{"formula": "monoclinic Sr4GeSeI2", "sg": "P2/m", "xc": "DFT (PBEsol)", "bulk modulus B0 [GPa]": 25}
{"formula": "tetragonal ordered Mo0.5W1.5Ta", "sg": "P4/mmm", "xc": "EAM (force field)", "bulk modulus B0 [GPa]": 256}
{"formula": "hexagonal Al2Ni4ZrY", "sg": "P-6m2", "xc": "DFT (PBEsol)", "bulk modulus B0 [GPa]": 128}
{"formula": "Sc6Co3In2Ga", "sg": "Cmmm", "xc": "DFT (PBEsol)", "bulk modulus B0 [GPa]": 95}
{"formula": "chalcopyrite GaCuTe2", "xc": "r2SCAN meta-GGA", "bulk modulus B0 [GPa]": 55, "measured": "bulk modulus = 44 GPa (chalcopyrite)"}
{"formula": "rhombohedral Zn3CdMgSe5", "sg": "R3m", "xc": "DFT (PBEsol)", "bulk modulus B0 [GPa]": 57}
{"formula": "monoclinic Sn3Se2Te", "sg": "C2/c", "xc": "PET-MAD-S 1.6 (machine-learned potential)", "bulk modulus B0 [GPa]": 42}
{"formula": "rhombohedral BeRb2Cs2As2", "sg": "R-3m", "xc": "BEEF-vdW", "bulk modulus B0 [GPa]": 12}
{"formula": "monoclinic PtLi2O3", "sg": "C2/m", "xc": "DFT (PBEsol)", "bulk modulus B0 [GPa]": 112}
{"formula": "trigonal Mo2V3Nb4", "sg": "P-3m1", "xc": "DFT (PBEsol)", "bulk modulus B0 [GPa]": 204}
{"formula": "monoclinic Al3CuIrW", "sg": "P2/m", "xc": "DFT (PBEsol)", "bulk modulus B0 [GPa]": 134}
{"formula": "cubic AuK4Cl3", "sg": "Pm-3m", "xc": "BEEF-vdW", "bulk modulus B0 [GPa]": 15}
{"formula": "hexagonal ZrCaSe2", "sg": "P6_3/mmc", "xc": "SevenNet-l3i5 (machine-learned potential)", "bulk modulus B0 [GPa]": 75}
{"formula": "orthorhombic CuCo2Mg3", "sg": "Cmmm", "xc": "DFT (PBEsol)", "bulk modulus B0 [GPa]": 97}
{"formula": "rhombohedral Hf3S5Se", "sg": "R3", "xc": "HSE06+D3(BJ)", "bulk modulus B0 [GPa]": 45}
{"formula": "orthorhombic PtAgRuTi", "sg": "Pmmm", "xc": "MACE-MPA-0 (machine-learned potential)", "bulk modulus B0 [GPa]": 189}